Computed values

1. Mo(110), with half a layer of O in threefold hollows (2×1), band of the up-and-down vibration of H bonded to three Mo (mixed with the in-plane vibration of H bonded to three Mo; 2 modes per cell) at the reacting site after the step H2 → H* + H* (H2 dissociates at a bond to H), 1.1 nm² cell: r²SCAN+rVV10 (remark: such values missed their lab check in r2SCAN+rVV10; the product may have lower forms) intensity-weighted harmonic frequency ΣI_iω_i/ΣI_i 1340 1/cm, harmonic band position after H → D exchange 948 1/cm
2. hydroxylated monoclinic ZrO2(-111), with 4.5 bridging OH per nm², reaction O-H* + Zr(MeCp)2Me(OMe) → O-Zr(MeCp)2Me* + MeOH (first ligand exchange), 1.33 nm² cell: HSE06-D3(BJ)//r²SCAN+rVV10 vacuum-aligned lowest empty level of the slab after reaction and purge of any gaseous product -1.48 eV
3. Ge(111) with one H on every top Ge atom after H→F exchange of 7.2 per nm², removal of one surface atom as GeF2(g), 1.25 nm² cell: r²SCAN+rVV10 (remark: not checked against measurements; an upper bound) E_removal (easiest site found, any ligands from the surface) 3.03 eV
4. hexagonal MoS2 [P63/mmc, #194], 2H polytype, in tension along [0001], other stresses relaxed: rev-vdW-DF2 true axial stress σt under 12.5% tensile strain 1.86 GPa, true axial stress σt under 15% tensile strain 1.76 GPa
5. corundum-type Ga2O3, Ce substitutional on Ga (Ce_{Ga}): DD-RSH-CAM (remark: a further charge may be stable; not checked against measurements) lowest charge state that is stable 0.00 e
6. Si-O bond cleavage of Si(OH)2F-OH by aqueous HF together with H3PO4, 3 further explicit waters, etchant at 1 mol/L, its parts already together, associative path: ωB97M-V/C-PCM//B3LYP-D4 (remark: this method missed its lab check) Gibbs energy ΔG of the post-reactive complex relative to the reactants at infinite separation (25 °C) -4.1 kJ mol⁻¹
7. indium gallium oxide (amorphous, 1 In per 1 Ga), O atom (bonded to 3 Ga; 2.59 Å from the defect) at interstitial H (charge -1; as a hydroxyl; nearest metals Ga at 2.4 Å, In at 2.5 Å, In at 2.6 Å, Ga at 2.6 Å and Ga at 2.8 Å): r²SCAN (remark: such values missed their lab check; a learned potential made the glass; it may ionize in a larger cell; metals trap two of the electrons, and in HSE06 such forms are almost never as stable as charge +1; includes a lasting rearrangement of the glass) ¹⁷O QCC (C_Q) 5.90 MHz, EFG tensor asymmetry 0.58
8. amorphous InGaZnO4, reaction Zn-O + CH3OH → Zn-OCH3 + H-O of one molecule with one Zn-O bond, at one 2.01 Å bond picked as typical, with the attacked Zn bonded to 4 O, and the leaving O to 2 Zn and 2 In at angles of 107°, 118° and 127° to the bond, before the molecule comes: r²SCAN+rVV10 (remark: a learned potential made the glass) atoms-in-molecules (AIM) charge on the Zn undergoing attack 1.27 e, net Bader charge on the departing O -1.28 e
9. Si(100)-(2×1), with one F on each dimer atom, etch step (*Si)2(*SiF)SiF + NF3(g) → (*Si)(*SiF)SiF2 + *Si(NF2) (NF3 breaking the Si-Si back bond), 1.18 nm² cell: rev-vdW-DF2//r²SCAN+rVV10 (remark: r2SCAN+rVV10 missed its lab check on barriers; a lower path may exist; other bonds change too) Ea (from the adsorbed state) 0.31 eV, barrier height relative to the separated reactants 0.13 eV, activation energy of the reverse reaction 1.87 eV, overall energy barrier (largest rise from any state to a later one) 0.31 eV
10. clean (111) surface of iridium, surface Ir atom (bonded to 9 Ir, and to C of the adsorbate; 0.1 Å above the adsorbate-free surface's top heavy atom; one of 2 alike) beside the adsorbed product of the step Et* → CH2=CH2* + H* (earlier: Et is adsorbed alone), coverage 0.98 per nm²: r²SCAN+rVV10 (remark: the product may have lower forms) smallest bond length d(Ir–Ir) 2.69 Å, maximum Ir–Ir bond length 2.76 Å, r(Ir_surf–C_ads) 2.14 Å
11. α-cristobalite SiO2(101) with 4.9 single silanols per nm², gain peak (mostly the O-H stretch of weakly hydrogen-bonded OH bonded to Si) in the infrared difference spectrum (after less before, reacting groups only, field normal to the surface, 20 cm-1 line width) of the step O-Mo(NMe2)3* → O-MoH(NMe2)2* + MeN=CH2 (earlier: Mo(NMe2)4 binds at O-H and loses NMe2 as HNMe2), 1.6 nm² cell: r²SCAN+rVV10 (remark: not checked against measurements; the product may have lower forms) IR intensity increase ΔI per cell, as one line of the same peak height 170 km/mol
12. initially clean Cu(111) with 13.7 N atoms added per nm², recoil ejection of N from the surface, kick along the outward normal to the N atom, which has 4 N-Cu bonds to the surface and is outermost, 0.66 nm² cell at 0 K: r²SCAN (remark: this method missed its lab check on differences between elements' cohesive energies) energy cost of removing a neutral nitrogen atom with all atomic positions fixed 5.66 eV
13. M-phase (P21/c) ZrO2 (-111) film with 6 layers of metal ions and vacuum on both sides, with 2 H2O taken up on each face, doped with 1 Al for Zr and 1 interstitial H per 44 Å² cell, dopants in the outermost cation layer: LDA on r²SCAN+rVV10 geometries (remark: not checked against measurements; sensitive to the arrangement of H) change in vacuum-level offset upon doping (face nearer the dopants minus far face) -0.44 eV
14. indium zinc oxide (amorphous, 5 In per 1 Zn), In atom (bonded to 4 O and 1 H; to 5 O without the defect; 2.17 Å from the defect) at interstitial H (charge -1; as H on metal; nearest metals Zn at 1.7 Å, In at 2.2 Å, In at 2.4 Å, Zn at 3.1 Å and In at 3.1 Å): LAK on r²SCAN geometries (remark: such values missed their lab check, which had only other elements; a learned potential made the glass; usually not the lowest form at this charge; includes a lasting rearrangement of the glass) ¹¹⁵In quadrupole coupling C_Q (eQV_zz/h) 187 MHz
15. ferroelectric orthorhombic HfO2, W substitutional on Hf (W_{Hf}), net spin 0 μB at charge -4 and 1 μB at charge -5: HSE06 (remark: one charge is never the lowest (negative U); an unsure charge correction) configuration-coordinate difference ΔQ between the q = -4 and q = -5 equilibrium geometries 2.99 amu^½ Å, largest single-atom relaxation between charge states -4 and -5 0.17 Å
16. bare Si0.5Ge0.5(100), with buckled dimers (p(2×2)), recoil ejection of Ge from the surface, kick along the outward normal to the Ge atom, which has 3 Ge-Ge and 1 Ge-Si bonds to the surface and lies 1.50 Å below the highest atom, 1.22 nm² cell at 0 K: r²SCAN mean length of its Ge-Ge bonds to the surface before the kick 2.50 Å, r(Ge–Si) of the bond to the substrate prior to the kick 2.37 Å